Q: What does r2SCAN+rVV10//PBE0-D3(BJ) give for the gas-phase reaction Al(CH3CH(CH3)O)(CH3)2 → Al(CH3CHO)(CH3)2 + CH3 (remark: not checked against measurements)?
A: The reaction enthalpy at 298 K is 320.5 kJ/mol.

Q: What does r²SCAN give for an In atom (bonded to 5 O; 3.64 Å from the defect) at interstitial H (charge -1; as H on metal; nearest metals Zn at 1.8 Å, In at 1.8 Å, Ga at 2.3 Å, Zn at 2.6 Å and In at 3.5 Å) in amorphous In-Ga-Zn oxide (In:Ga:Zn = 3:1:2) (remark: not checked against measurements; a learned potential made the glass; usually not the lowest form at this charge; without the cell's charged background, about 0.2 eV higher per unit of positive charge; with the core hole its sign may differ)?
A: The initial-state In 1s binding-energy shift (relative to its element's mean in the defect-free film) is 0.14 eV and the initial-state In 1s binding-energy shift (relative to the same atom without the defect) is 0.11 eV.

Task: estimate the DD-r2SCAN result for Ag_Si in 4H-SiC (Si_h site, net magnetic moment 3 μB when the charge is 0 and 2 μB when it is -1) (remark: the spin is unsure; such barriers missed their lab check, and real ones can be far lower).
Answer: Marcus capture barrier (electron capture at charge 0) 2.28 eV, classical capture barrier from the configuration-coordinate curves (hole capture at charge -1) 2.10 eV and Marcus capture barrier (hole capture at charge -1) 1.78 eV

Task: estimate the r²SCAN result for the Al_Si–Al_Si pair in sinoite (Si2N2O) (C1 geometry, q = -1).
Answer: bond length Al-O (at the defect) 1.701 Å and net spin moment 1 μB

Q: What does CCSD(T)//ωB97X-D3(BJ) give for the reaction GaH(OH2)(g) + e⁻ → GaH(g) + H2O⁺(g) + 2e⁻ (remark: not checked against measurements)?
A: The thermochemical threshold energy at 0 K is 12.77 eV.

Q: What does r2SCAN+rVV10//PBE0-D3(BJ) give for the gas-phase reaction Ta(CH3O)5 → Ta(CH3O)3(HCHO) + CH3OH (remark: not checked against measurements)?
A: The reaction enthalpy at 298 K is 192.8 kJ/mol.

Q: What does ωB97M-V//ωB97X-D3(BJ) give for the gas-phase dissociation Sn(NHMe)(NEtMe)⁻ → Sn(NHMe)⁻ + NEtMe (remark: not checked against measurements)?
A: The dissociation energy at 0 K is 2.34 eV.

Task: estimate the ωB97X-D3(BJ) result for gaseous CuF(OH) (name: fluoro(hydroxo)copper).
Answer: harmonic wavenumber (mode 1 of 6 in ascending order) 59 cm-1, harmonic wavenumber (mode 2 of 6 in ascending order) 188 cm-1, harmonic wavenumber (mode 3 of 6 in ascending order) 605 cm-1, harmonic wavenumber (mode 4 of 6 in ascending order) 703 cm-1, harmonic wavenumber (mode 5 of 6 in ascending order) 778 cm-1 and harmonic wavenumber (mode 6 of 6 in ascending order) 3866 cm-1

Task: estimate the r²SCAN result for a Ge dangling bond (backed by three Ge) with added H near the interface of nitrided GeO2 on Ge(001) (Ge side of interface 2, d = 0.9 Å) (remark: one site in one model; a lower structure may be missing; not checked against measurements).
Answer: passivation reaction energy (negative if exothermic) exchanging atoms with H2 molecules (Fermi level at mid-gap of Ge) -0.31 eV

Q: What does r2SCAN+rVV10//rev-vdW-DF2 give for Mo(110) with adsorbed CH3C(CH2)(CH3)N (remark: the same calculation in rev-vdW-DF2 missed its lab check)?
A: The formation energy (against CH4(g), NH3(g) and H2(g)) is 1.37 eV.

Task: estimate the CCSD(T)//ωB97X-D3(BJ) result for the SiH2I⁻ + F dissociation channel of electron attachment to an isolated SiH2FI molecule (remark: not checked against measurements).
Answer: thermochemical threshold energy at 0 K 4.24 eV

Task: estimate the r2SCAN+rVV10 result for the reaction OH(surface) + HF(g) → F(surface) + H2O(g) on α-quartz SiO2(0001) with 9.7 geminal silanols per nm², after replacing 6.3 OH per nm² by F (1.44 nm² cell) (remark: not checked against measurements).
Answer: mean reaction energy (from zero up to this coverage) -0.20 eV and mean reaction energy (from 3.5 per nm² up to this coverage) -0.22 eV

Task: estimate the HSE06-D3//r2SCAN+rVV10 result for HF adsorbed on the bare (111) surface of Si in a (2×2) adatom plus rest-atom reconstruction (coverage 0.65 per nm², reacted: split into F (on Si) and H (on Si), 1 F-H bond opened) (remark: the same calculation in r2SCAN+rVV10 missed its lab check; other products may be lower).
Answer: reactive adsorption energy from the gas (negative if exothermic) -2.61 eV

Q: What does PBEsol give for O atoms dispersed at random in the lattice interstices of Cu in #225 (defect-to-lattice-site ratio 2.9:100)?
A: The root-mean-square displacement of the atoms from their lattice sites is 0.09 Å, the largest principal strain against the perfect crystal at equal volume (in any cell, uncertain by up to 2 points) is 1.1 % and the mean number of Cu neighbors of an interstitial is 6.

Q: What does r2SCAN on r2SCAN+rVV10 geometries give for a C atom (in C6H18N3Ti; bonded to 3 H and N; one of 6 alike) of the adsorbed product of the step N-H* + Ti(NMe2)4 → N-Ti(NMe2)3* + HNMe2 on β-Si3N4(0001) surface with 6.0 NH2 and 6.0 NH groups per nm² (θ = 0.67 nm⁻²) (remark: the product may have lower forms)?
A: The Bader charge of C (ground state) is 0.39 e, the Bader charge of C (with the core hole, counting its charge) is -0.76 e, the adsorbate's gain of Bader electrons with the core hole (which overstates the charge transfer) is 0.12 and the range of the initial-state C 1s shifts over the like atoms (highest less lowest) is 0.41 eV.

Q: What does r2SCAN-D4/SMD//B3LYP-D4 give for the aqueous oxidation of the Si-Si bond of Si(SiH3)2(OH)-SiH3 (a cluster model of silicon) by Cl2 (3 further explicit waters, etchant at 1 mol/L, one-step oxidation) (remark: this method missed its lab check)?
A: The Gibbs energy barrier at 25 °C (largest rise from the reactants or any minimum reached first) is 39.2 kJ/mol and the log10 of the Eyring rate per bond in s⁻¹ (25 °C, 1 mol/L of etchant) is 5.9.